First-principles data

According to r2SCAN+rVV10, CdLiCsBr4 (#11) has an electron density of states mass of 0.45 m_e, an effective density of conduction states at 300 K of 7.6e+18 per cm³, a distance to the next conduction band of 0.82 eV, a hole mass of 1.4 m_e, a hole density of states mass of 2.9 m_e and an effective density of valence states at 300 K of 1.2e+20 per cm³.
At the r2SCAN+U+rVV10 level, Tl3MnBr5 (I4/mcm) shows an electron density of states mass of 1.8 m_e, an effective density of conduction states at 300 K of 6.2e+19 per cm³, a distance to the next conduction band of its spin of 0.40 eV, a hole mass of 1.1 m_e, a hole density of states mass of 4.0 m_e and an effective density of valence states at 300 K of 2e+20 per cm³.
At the r2SCAN level, HfPtSr2O6 (#12) shows an electron density of states mass of 1.5 m_e, an effective density of conduction states at 300 K of 4.6e+19 per cm³, a distance to the next conduction band of 0.07 eV, a hole mass of 2.6 m_e, a hole density of states mass of 5.4 m_e and an effective density of valence states at 300 K of 3.2e+20 per cm³.
At the r2SCAN+rVV10 level, LaBaBr5 (#15) shows an electron density of states mass of 29 m_e, an effective density of conduction states at 300 K of 4e+21 per cm³, a distance to the next conduction band of 0.00 eV, a hole mass of 1.2 m_e, a hole density of states mass of 1.2 m_e and an effective density of valence states at 300 K of 3.4e+19 per cm³.
At the r2SCAN level, HfAgNaF6 (#163) shows an electron density of states mass of 0.66 m_e, an effective density of conduction states at 300 K of 1.3e+19 per cm³, a distance to the next conduction band of 1.21 eV, a hole mass of 14 m_e, a hole density of states mass of 16 m_e and an effective density of valence states at 300 K of 1.7e+21 per cm³.
According to r2SCAN+rVV10, CrSeCl (P3m1) has an electron density of states mass of 3.3 m_e, an effective density of conduction states at 300 K of 1.5e+20 per cm³, a distance to the next conduction band of its spin of 0.25 eV, a distance to the conduction bottom of the other spin of 0.56 eV, a hole mass of 2.9 m_e and a hole density of states mass of 6.6 m_e.
According to r2SCAN+rVV10, Ta2Tl4Se11 (#2) has an electron density of states mass of 4.2 m_e, an effective density of conduction states at 300 K of 2.2e+20 per cm³, a distance to the next conduction band of 0.00 eV, a hole mass of 2.0 m_e, a hole density of states mass of 2.9 m_e and an effective density of valence states at 300 K of 1.3e+20 per cm³.
According to r2SCAN+rVV10, DyErAg2Te4 (Cmm2) has an electron density of states mass of 0.83 m_e, an effective density of conduction states at 300 K of 1.9e+19 per cm³, a distance to the next conduction band of 0.07 eV, a hole mass of 0.43 m_e, a hole density of states mass of 0.42 m_e and an effective density of valence states at 300 K of 6.9e+18 per cm³.
According to r2SCAN+rVV10, Ba2Se3 (#12) has an electron density of states mass of 1.4 m_e, an effective density of conduction states at 300 K of 4.2e+19 per cm³, a distance to the next conduction band of 1.10 eV, a hole mass of 0.90 m_e, a hole density of states mass of 1.9 m_e and an effective density of valence states at 300 K of 6.8e+19 per cm³.
At the r2SCAN+rVV10 level, SrO2Br2 (#12) shows an electron density of states mass of 31 m_e, an effective density of conduction states at 300 K of 4.3e+21 per cm³, a distance to the next conduction band of its spin of 0.03 eV, a hole density of states mass of 37 m_e, an effective density of valence states at 300 K of 5.6e+21 per cm³ and a distance to the next valence band of its spin of 0.01 eV.
According to r2SCAN+rVV10, TlMgNpBr6 (P-31c) has an electron density of states mass of 22 m_e, an effective density of conduction states at 300 K of 2.6e+21 per cm³, a distance to the next conduction band of its spin of 0.00 eV, a distance to the conduction bottom of the other spin of 0.84 eV, a hole mass of 25 m_e and a hole density of states mass of 14 m_e.
According to r2SCAN, AuLi4NaO4 (#12) has an electron density of states mass of 1.6 m_e, an effective density of conduction states at 300 K of 5.2e+19 per cm³, a distance to the next conduction band of 2.69 eV, a hole mass of 2.4 m_e, a hole density of states mass of 2.5 m_e and an effective density of valence states at 300 K of 1e+20 per cm³.
According to r2SCAN, TaMgBiO5 (#61) has an electron density of states mass of 1.0 m_e, an effective density of conduction states at 300 K of 2.5e+19 per cm³, a distance to the next conduction band of 0.04 eV, a hole mass of 2.3 m_e, a hole density of states mass of 3.3 m_e and an effective density of valence states at 300 K of 1.5e+20 per cm³.
At the r2SCAN+rVV10 level, LiRb2Cl3 (#63) shows an electron density of states mass of 0.44 m_e, an effective density of conduction states at 300 K of 7.2e+18 per cm³, a distance to the next conduction band of 0.95 eV, a hole mass of 2.2 m_e, a hole density of states mass of 9.4 m_e and an effective density of valence states at 300 K of 7.3e+20 per cm³.
At the r2SCAN level, Ag2Ba2F7 (#12) shows an electron density of states mass of 15 m_e, an effective density of conduction states at 300 K of 1.4e+21 per cm³, a distance to the next conduction band of its spin of 3.14 eV, a distance to the conduction bottom of the other spin of 3.12 eV, a hole mass of 8.7 m_e and a hole density of states mass of 4.5 m_e.
According to r2SCAN, ZnPuPO (#166) has an electron density of states mass of 2.0 m_e, an effective density of conduction states at 300 K of 6.9e+19 per cm³, a distance to the next conduction band of its spin of 0.13 eV, a hole mass of 1.7 m_e, a hole density of states mass of 5.3 m_e and an effective density of valence states at 300 K of 3e+20 per cm³.
According to r2SCAN+U, NiBiAtO6 (#163) has an electron density of states mass of 2.2 m_e, an effective density of conduction states at 300 K of 8.4e+19 per cm³, a distance to the next conduction band of its spin of 0.00 eV, a hole mass of 0.82 m_e, a hole density of states mass of 1.2 m_e and an effective density of valence states at 300 K of 3.3e+19 per cm³.
According to r2SCAN+U, Ba2LaMoO6 (C2/m) has an electron density of states mass of 2.0 m_e, an effective density of conduction states at 300 K of 6.9e+19 per cm³, a distance to the next conduction band of its spin of 0.19 eV, a hole mass of 5.8 m_e, a hole density of states mass of 8.4 m_e and an effective density of valence states at 300 K of 6.1e+20 per cm³.
At the r2SCAN+U level, CoYB5O10 (#14) shows an electron density of states mass of 27 m_e, an effective density of conduction states at 300 K of 3.5e+21 per cm³, a distance to the next conduction band of its spin of 0.00 eV, a distance to the conduction bottom of the other spin of 2.01 eV, a hole density of states mass of 20 m_e and an effective density of valence states at 300 K of 2.3e+21 per cm³.
At the r2SCAN+U level, V3Ba2F12 (#2) shows an electron density of states mass of 15 m_e, an effective density of conduction states at 300 K of 1.5e+21 per cm³, a distance to the next conduction band of its spin of 0.11 eV, a distance to the conduction bottom of the other spin of 1.54 eV, a hole mass of 44 m_e and a hole density of states mass of 15 m_e.
According to r2SCAN+rVV10, ThRb3Cl7 (#8) has an electron density of states mass of 28 m_e, an effective density of conduction states at 300 K of 3.6e+21 per cm³, a distance to the next conduction band of 0.05 eV, a hole mass of 4.3 m_e, a hole density of states mass of 9.3 m_e and an effective density of valence states at 300 K of 7.1e+20 per cm³.
At the r2SCAN level, Rb2O3H (#69) shows an electron density of states mass of 5.1 m_e, an effective density of conduction states at 300 K of 2.9e+20 per cm³, a distance to the next conduction band of its spin of 3.11 eV, a hole mass of 7.0 m_e, a hole density of states mass of 6.6 m_e and an effective density of valence states at 300 K of 4.2e+20 per cm³.
At the r2SCAN+rVV10 level, Ba2InSbSe5 (Cmc21) shows an electron density of states mass of 0.27 m_e, an effective density of conduction states at 300 K of 3.5e+18 per cm³, a distance to the next conduction band of 0.18 eV, a hole mass of 0.68 m_e, a hole density of states mass of 1.2 m_e and an effective density of valence states at 300 K of 3.4e+19 per cm³.
According to r2SCAN+rVV10, PdTlI2Br6 (#1) has an electron density of states mass of 3.8 m_e, an effective density of conduction states at 300 K of 1.9e+20 per cm³, a distance to the next conduction band of its spin of 0.11 eV, a hole mass of 1.3 m_e, a hole density of states mass of 1.7 m_e and an effective density of valence states at 300 K of 5.6e+19 per cm³.